Calculated properties

Within r2SCAN+rVV10, the reaction O-Ta(NMe2)4* + H2 → O-TaH(NMe2)3* + HNMe2 (co-reactant's ligand exchange; following O-H* + Ta(NMe2)5 → O-Ta(NMe2)4* + HNMe2; the grafted Ta is bonded to one O of the surface) on α-cristobalite SiO2(101) slab with 4.9 single Si–OH groups per square nanometer of surface (simulation cell of area 1.63 nm²) is found to have a TS bond length of the new H-N bond of 1.40 Å, a TS bond length of the new Ta-H bond of 2.10 Å, a H-H distance at the transition state (a bond that the reaction breaks) of 0.98 Å, a TS bond length of the scissile Ta-N bond of 2.16 Å and a lower bound on the magnitude of the TS imaginary frequency of 973 cm⁻¹.
The reaction O-H* + (O)2Zr(NEtMe)2* → (O)3Zr(NEtMe)* + HNEtMe (later ligand exchange; following O-H* + Zr(NEtMe)4 → O-Zr(NEtMe)3* + HNEtMe and then O-H* + O-Zr(NEtMe)3* → (O)2Zr(NEtMe)2* + HNEtMe; the grafted Zr is bonded to two O and one OH of the surface) on hydroxylated α-Al2O3(0001) (15.3 bridging OH nm⁻²) (simulation cell of area 1.37 nm²) was studied in r2SCAN+rVV10, where its TS bond length of the new H-N bond equals 1.41 Å, its TS bond length of the scissile O-H bond equals 1.15 Å, its TS bond length of the scissile Zr-N bond equals 2.29 Å and its lower bound on the magnitude of the TS imaginary frequency equals 742 cm⁻¹.
The reaction O-H* + O-SiH(NMe2)2* → (O)2SiH(NMe2)* + HNMe2 (later ligand exchange; following O-H* + SiH(NMe2)3 → O-SiH(NMe2)2* + HNMe2; the grafted Si is bonded to one O of the surface) on hydroxylated monoclinic HfO2(-111), with 2.3 terminal OH and 2.3 bridging OH per nm² (1.31 nm² cell) was studied in r2SCAN+rVV10 (remark: other bonds change too), where its TS bond length of the new H-N bond equals 1.32 Å, its TS bond length of the new Si-O bond equals 1.83 Å, its TS bond length of the scissile O-H bond equals 1.21 Å, its TS bond length of the scissile Hf-N bond equals 3.32 Å, its TS bond length of the scissile Si-N bond equals 1.83 Å and its lower bound on the magnitude of the TS imaginary frequency equals 818 cm⁻¹.